Calculated properties

At the binary-encounter-Bethe (BEB) theory on Hartree-Fock orbitals with an ωB97M-V threshold level, gaseous Se(NHMe)(NEtMe) (name: (ethylmethylamido)(methylamido)selenium) (remark: not checked against measurements) shows a total ionization cross section at an incident electron energy of 70 eV of 19.5 Å², a total ionization cross section at an incident electron energy of 100 eV of 18.9 Å², a total ionization cross section at an incident electron energy of 200 eV of 14.9 Å², a total ionization cross section at an incident electron energy of 500 eV of 8.67 Å² and a total ionization cross section at an incident electron energy of 1000 eV of 5.24 Å².

At the r2SCAN+rVV10 level, the reaction HCl(g) → Cl* + H* (dissociative adsorption) at the two atoms of one dimer (bare As and bare As) on clean InAs(001) β2(2×4) (upper dimer, 2.96 nm² supercell) shows a ZPE correction to the activation barrier, relative to the adsorbed state of -0.04 eV, a difference in zero-point energy between the transition state and the separated reactants of -0.01 eV, a ΔZPE_ads before reaction of 0.04 eV and a zero-point correction to ΔE_rxn, from the separated reactants to the product of 0.04 eV.

According to optB88-vdW//rev-vdW-DF2, the reaction cyclo[CH(SiH3)CHCHCHCH]* → (Cp)* + SiH3* on Si-terminated HfSi(210) (axes b < c < a) (remark: not checked against measurements) has a reaction energy for separately adsorbed reactants and products of -0.63 eV.

At the DFT-r2SCAN level, an O atom (bonded to 1 In, 1 Ga and 1 Zn; 3.45 Å from the defect) at an O vacancy (charge 0; the missing O was bonded to 3 Ga; nearest metals Ga at 1.4 Å, Ga at 1.7 Å, Ga at 2.4 Å, Ga at 3.5 Å and In at 3.6 Å) in amorphous oxide with a metal composition of In:Ga:Zn = 1:4:1 (remark: such values missed their lab check; a learned potential made the glass) shows a NQCC C_Q for ¹⁷O of 5.44 MHz and a quadrupolar asymmetry of 0.42.

At the rev-vdW-DF2 level, an adlayer of iPr-amd on Al-terminated NiAl(100) (1.49 nm² cell, iPr-amd: N,N'-diisopropylacetamidinate) (remark: not checked against measurements) shows a Ē_f per adsorbate (θ = 0.7 nm⁻², zero of energy: CH₄(g), NH₃(g), H₂(g)) of 3.96 eV, a Ē_f per adsorbate (θ = 1.3 nm⁻², zero of energy: CH₄(g), NH₃(g), H₂(g)) of 3.98 eV and a Ē_f per adsorbate (θ = 2.0 nm⁻², zero of energy: CH₄(g), NH₃(g), H₂(g)) of 4.31 eV.

According to r2SCAN-D4//ωB97X-D3(BJ), the gas-phase dissociative ionization e⁻ + AlCl(NMe2) → AlCl + NMe2⁺ (rearranged) + 2 e⁻ (remark: not checked against measurements) has a thermodynamic threshold energy at 0 K of 8.01 eV.

According to HSE06-D3(BJ)//r2SCAN+rVV10 with a ωB97M-V cluster correction, the etch step (*Si)2(*SiBr)SiBr + HF(g) → (*Si)2SiBrF + *SiHBr (HF breaking the Si-Si dimer bond) on Si(100)-(2×1), with one Br on each dimer atom (1.18 nm² cell) (remark: r2SCAN+rVV10 missed its lab check on barriers) has a reaction barrier measured from the adsorbed initial state of 2.04 eV, a TS energy relative to isolated reactants of 1.91 eV, a ΔE‡_rev of 2.22 eV and an overall reaction barrier, taken as the greatest climb from any state to one after it of 2.04 eV.

According to RPBE on r2SCAN geometries, Y diffusing by the vacancy mechanism in iridium(IV) oxide (IrO₂) (space group P4₂/mnm, no. 136) (substituting for Ir, as a complex with a vacant Ir site) (remark: the same calculation in r2SCAN missed its lab check; a structure wasn't relaxed in its final electronic state) has an activation energy of diffusion at a fixed vacancy concentration of 3.99 eV.